First-principles data

La3Ge2Si4 (C2/m)
functional: r²SCAN
volume-normalized absorption cross section of a small nanosphere in water (400–700 nm): 17 μm²/μm³
volume-normalized absorption cross section of a small nanosphere in water (700–1350 nm): 4.9 μm²/μm³

Ca3Ag4Al7 (C2/m)
functional: r²SCAN
volume-normalized absorption cross section of a small nanosphere in water (400–700 nm): 15 μm²/μm³
volume-normalized absorption cross section of a small nanosphere in water (700–1350 nm): 4.0 μm²/μm³

Ba₃Ag₄Al₂ (C2/m, no. 12)
functional: r²SCAN
volume-normalized absorption cross section of a small nanosphere in water (400–700 nm): 32 μm²/μm³
volume-normalized absorption cross section of a small nanosphere in water (700–1350 nm): 6.3 μm²/μm³

Sc₃PtAl₃Si₂ (P6̄2m, no. 189)
functional: r²SCAN
volume-normalized absorption cross section of a small nanosphere in water (400–700 nm): 12 μm²/μm³
volume-normalized absorption cross section of a small nanosphere in water (700–1350 nm): 4.5 μm²/μm³

In₂Ir₂O₇ (Fd3̄m, no. 227)
functional: r²SCAN
volume-normalized absorption cross section of a small nanosphere in water (400–700 nm): 1.7 μm²/μm³
volume-normalized absorption cross section of a small nanosphere in water (700–1350 nm): 9.8 μm²/μm³

IrIBr₆ (C2/m, no. 12)
functional: r2SCAN+rVV10
volume-normalized absorption cross section of a small nanosphere in water (400–700 nm): 12 μm²/μm³
volume-normalized absorption cross section of a small nanosphere in water (700–1350 nm): 11 μm²/μm³

BaPtSn4 (Cmcm)
functional: r²SCAN
volume-normalized absorption cross section of a small nanosphere in water (400–700 nm): 16 μm²/μm³
volume-normalized absorption cross section of a small nanosphere in water (700–1350 nm): 4.2 μm²/μm³

LaMg₉Ga₃ (C2/m, no. 12)
functional: r²SCAN
volume-normalized absorption cross section of a small nanosphere in water (400–700 nm): 11 μm²/μm³
volume-normalized absorption cross section of a small nanosphere in water (700–1350 nm): 2.5 μm²/μm³

LaPdAg2 (Cmcm)
functional: r²SCAN
volume-normalized absorption cross section of a small nanosphere in water (400–700 nm): 22 μm²/μm³
volume-normalized absorption cross section of a small nanosphere in water (700–1350 nm): 6.0 μm²/μm³

Ti₃AuC (P2₁/m, no. 11)
functional: r²SCAN
volume-normalized absorption cross section of a small nanosphere in water (400–700 nm): 16 μm²/μm³
volume-normalized absorption cross section of a small nanosphere in water (700–1350 nm): 4.6 μm²/μm³

Ta₂GeB (P6₃/mmc, no. 194)
functional: r²SCAN
volume-normalized absorption cross section of a small nanosphere in water (400–700 nm): 11 μm²/μm³
volume-normalized absorption cross section of a small nanosphere in water (700–1350 nm): 5.9 μm²/μm³

Zr₃Cu₂Zn (Fd3̄m, no. 227)
functional: r²SCAN
volume-normalized absorption cross section of a small nanosphere in water (400–700 nm): 17 μm²/μm³
volume-normalized absorption cross section of a small nanosphere in water (700–1350 nm): 4.1 μm²/μm³

MgCoIn (Pmmm)
functional: r²SCAN
volume-normalized absorption cross section of a small nanosphere in water (400–700 nm): 18 μm²/μm³
volume-normalized absorption cross section of a small nanosphere in water (700–1350 nm): 2.9 μm²/μm³

YScInAl (F4̄3m, no. 216)
functional: r²SCAN
volume-normalized absorption cross section of a small nanosphere in water (400–700 nm): 13 μm²/μm³
volume-normalized absorption cross section of a small nanosphere in water (700–1350 nm): 3.6 μm²/μm³

Sc₅HfAl₆ (Immm, no. 71)
functional: r²SCAN
volume-normalized absorption cross section of a small nanosphere in water (400–700 nm): 14 μm²/μm³
volume-normalized absorption cross section of a small nanosphere in water (700–1350 nm): 3.6 μm²/μm³

Pd₆Zn₅ (Immm, no. 71)
functional: r²SCAN
volume-normalized absorption cross section of a small nanosphere in water (400–700 nm): 21 μm²/μm³
volume-normalized absorption cross section of a small nanosphere in water (700–1350 nm): 5.4 μm²/μm³

ScPd₂Si₃ (C2/m, no. 12)
functional: r²SCAN
volume-normalized absorption cross section of a small nanosphere in water (400–700 nm): 15 μm²/μm³
volume-normalized absorption cross section of a small nanosphere in water (700–1350 nm): 7.0 μm²/μm³

Mg₈Ag₂In (Imm2, no. 44)
functional: r²SCAN
volume-normalized absorption cross section of a small nanosphere in water (400–700 nm): 8.4 μm²/μm³
volume-normalized absorption cross section of a small nanosphere in water (700–1350 nm): 2.5 μm²/μm³

La₅Rh₂Ge₅ (C2/m, no. 12)
functional: r²SCAN
volume-normalized absorption cross section of a small nanosphere in water (400–700 nm): 16 μm²/μm³
volume-normalized absorption cross section of a small nanosphere in water (700–1350 nm): 6.5 μm²/μm³

AcPtH₂ (R3̄m, no. 166)
functional: r²SCAN
volume-normalized absorption cross section of a small nanosphere in water (400–700 nm): 22 μm²/μm³
volume-normalized absorption cross section of a small nanosphere in water (700–1350 nm): 15 μm²/μm³

ScPd₂Zn (Fm3̄m, no. 225)
functional: r²SCAN
volume-normalized absorption cross section of a small nanosphere in water (400–700 nm): 25 μm²/μm³
volume-normalized absorption cross section of a small nanosphere in water (700–1350 nm): 6.9 μm²/μm³

PdIn₂ (Fddd, no. 70)
functional: r²SCAN
volume-normalized absorption cross section of a small nanosphere in water (400–700 nm): 16 μm²/μm³
volume-normalized absorption cross section of a small nanosphere in water (700–1350 nm): 3.6 μm²/μm³

delta-U₂Ti
functional: r²SCAN
volume-normalized absorption cross section of a small nanosphere in water (400–700 nm): 7.5 μm²/μm³
volume-normalized absorption cross section of a small nanosphere in water (700–1350 nm): 2.4 μm²/μm³

Nb4Cr3Ru (Pmmm)
functional: r²SCAN
volume-normalized absorption cross section of a small nanosphere in water (400–700 nm): 8.0 μm²/μm³
volume-normalized absorption cross section of a small nanosphere in water (700–1350 nm): 4.1 μm²/μm³